First-principles data

ferroelectric Pca2_1 Hf0.5Zr0.5O2(001) film sandwiched between Mo(110) electrodes under short-circuit conditions, 8 cation planes thick, ordered alloy, at +1% biaxial strain, bcc Mo strained to fit the film, abrupt single-domain model, polarization counted from cubic fluorite, at the interface that the polarization points toward by r2SCAN+rVV10 (remark: not checked against measurements; the film reconstructed here) => areal density of contacts from the film's Hf to the electrode's Mo 12.4 per nm², shortest length of contacts from the film's Hf to the electrode's Mo 2.98 Å, mean length of contacts from the film's Hf to the electrode's Mo 3.23 Å